Simulation summary

r2SCAN+rVV10 run on free-standing (010) slab of monoclinic (P21/c) ZrO2 with 5 cation layers, clean slab (remark: this method missed its lab check; it may have no barrier to the lower form; only metastable) finished: interlayer relaxation between cation layers 1 and 2 relative to the bulk (numbered from the surface with the higher vacuum level) = -7.9 %, interlayer relaxation between cation layers 2 and 3 relative to the bulk (numbered from the surface with the higher vacuum level) = 1.7 %, interlayer relaxation between cation layers 3 and 4 relative to the bulk (numbered from the surface with the higher vacuum level) = 0.1 %, interlayer relaxation between cation layers 4 and 5 relative to the bulk (numbered from the surface with the higher vacuum level) = 0.4 %
r²SCAN run on additional Ba atom in organosilicate glass (SiCOH) with a 25% fraction of CH2 bridging groups, charge state +1, ground-state site in each structural model, averaged over models (remark: this method missed its lab check; the glass is a bond-switching model) finished: NN distance around Ba = 2.80 Å
r2SCAN+rVV10 run on amorphous SiO2 with 4.1 OH/nm², reaction [C2F3O2]* + Hf(NMe2)4 → NMe2* + [C2F3O2]Hf(NMe2)3 (Hf(NMe2)4 = tetrakis(dimethylamido)hafnium) at a full inhibitor layer of CF3COOH (bound by CF3COOH + OH* → C2O2F3* + H2O; 3.4 per nm²), 1.45 nm² of surface per supercell (remark: not checked against measurements; one patch of a glass that a learned potential made; the by-product is still bonded; the slab has a lower form) finished: energy of the byproduct-bound intermediate relative to the separated reactants = -1.24 eV
RPBE//r2SCAN+rVV10 run on bare Ru(0001), inhibitor layer of trimethoxy(propyl)silane (bound by Si(nPr)(OMe)3 → SiC6H15O3* + ½ H2), 1.57 nm² cell (remark: r2SCAN+rVV10 missed its lab check on layers' densities and losses) finished: differential adsorption reaction energy per molecule, 0 → 0.6 molecules/nm² (negative = exothermic) = 1.04 eV, differential adsorption reaction energy per molecule, 0.6 → 1.3 molecules/nm² (negative = exothermic) = 1.31 eV, differential adsorption reaction energy per molecule, 1.3 → 1.9 molecules/nm² (negative = exothermic) = 2.02 eV, differential adsorption reaction energy per molecule, 1.9 → 2.5 molecules/nm² (negative = exothermic) = 4.22 eV
rev-vdW-DF2 run on reaction Mo(Cp)* → Mo(cyclo[CCHCHCHCH])* + H* on Mo(110) (remark: this method missed its lab check; the barrier may be too low, as DFT didn't follow the whole path) finished: activation barrier relative to the adsorbed reactant = 0.75 eV
PBEsol run on the Σ73 (11 -3 4)[11-2] symmetric tilt grain boundary in bcc Ta (remark: not checked against measurements; a lower structure may exist; may depend on the cell's size) finished: work of separation = 4.57 J/m^2
r2SCAN+rVV10 run on indium monoantimonide (InSb), H(i) defect finished: Bader charge on H for defect charge state q = +1 = -0.38 e
PBEsol ΔSCF on r2SCAN+rVV10 geometries run on pristine rhodium (111) substrate, surface Rh atom (bonded to 2 H and 9 Rh; 0.2 Å above the adsorbate-free surface's top heavy atom) beside intact adsorbed H2, θ = 1.01 nm⁻² (remark: partly dissociated, with a bond stretched by over 18%; at best metastable, as a reacted form is lower) finished: Rh 3d5/2 core-level binding energy relative to EF (calibrated against one experimental peak) = 307.32 eV, Rh 3d5/2 relative binding energy (substrate line set to zero) = 0.10 eV
HSE06 run on an O vacancy near the interface of amorphous Al2O3 on amorphous InGa3Zn2O8, 2.8 Å into the amorphous InGa3Zn2O8 from interface 2, at a site bonded to 3 Ga + 1 Zn (remark: one site in one model; one charge is only metastable; the glass itself may hold the carrier; a lower structure may be missing; this method missed its lab check; includes rebonding) finished: ΔQ (+2/0) = 30.8 amu^½ Å
HSE06-D3(BJ)//r2SCAN+rVV10 run on amorphous Si3N4 surface with 4.3 NH2 nm⁻² and 4.3 NH nm⁻², bis(ethylcyclopentadienyl)ruthenium adsorbed on a full inhibitor layer of dichlorodimethylsilane (bound by SiMe2Cl2 + H* → SiC2H6Cl* + HCl; 2.6 per nm²), 1.16 nm² of surface per supercell (remark: not checked against measurements; one patch of a glass that a learned potential made; the slab has a lower form) finished: energy of molecular adsorption, with negative values meaning bound = -0.89 eV
r2SCAN+rVV10 run on tetragonal (P42/nmc) ZrO2 with Al on 6.25% of the cation sites and compensating vacancies on 1.56% of the O sites, clamped to the polar phase's (111) plane at +1% biaxial strain, in its own lowest orientation, one quasi-random Zr30Al2O63 cell (remark: not checked against measurements) finished: calculated VBM–CBM gap (counting any defect levels) = 4.4 eV
rev-vdW-DF2 with spin-orbit coupling run on a 5-layer stack of GaSe in AbbA BccB CaaC AbbA BccB stacking, sites lettered from the bottom, anions in capitals (remark: not checked against measurements) finished: CBM energy at the Γ point referenced to the top-surface vacuum level = -4.470 eV, share of the CBM partial charge density in layer 1 from the bottom = 19 %, share of the CBM partial charge density in layer 2 from the bottom = 25 %, share of the CBM partial charge density in layer 3 from the bottom = 25 %, share of the CBM partial charge density in layer 4 from the bottom = 19 %, share of the CBM partial charge density in layer 5 from the bottom = 12 %
LDA run on antipolar orthorhombic (Pbca) ZrO2 with Gd on 12.5% of the cation sites, Ge on 6.25% of the cation sites and compensating vacancies on 3.12% of the O sites, stress-free, one quasi-random Zr26Gd4Ge2O62 cell (remark: not checked against measurements) finished: smallest of the three pseudocubic lattice parameters = 5.054 Å, second-longest pseudocubic lattice parameter = 5.085 Å, long-axis lattice parameter of the pseudocubic cell = 5.177 Å
PBEsol on r2SCAN geometries run on Si(100)(2×1) with H–Si–Si–H dimers after taking up 0.8 × 10¹⁴ HCl/cm², recoil ejection of SiH2 from the surface, outward momentum normal to the surface imparted to the entire SiH2 moiety, attached via 2 Si–Si bonds with its Si lying 1.78 Å beneath the topmost atom, 1.18 nm² simulation cell, 0 K (remark: the same calculation in r2SCAN missed its lab check on differences between elements' cohesive energies) finished: ΔE for removal of neutral SiH2 to infinity (all atoms frozen) = 5.06 eV
r2SCAN with HSE06 band edges run on diamond (carbon), Y(C) defect (remark: not converged with the cell's size; such peaks were too low in GaN; this method missed its lab check on levels) finished: peak photon energy emitted if electron capture by the 0 charge state is radiative = 2.48 eV
r2SCAN ΔSCF run on monoclinic hafnium dioxide (P21/c, #14), V(O)–Zr(Hf) complex, charge 0, on the O site with 4 Hf at 2.14 to 2.25 Å, atom: Zr with 6 O at 2.05 to 2.25 Å, part of the defect (remark: such values missed their lab check, which had only other elements) finished: initial-state contribution to the Zr 3d core-level shift relative to substitutional Zr on the Hf site in charge state 0 = -0.46 eV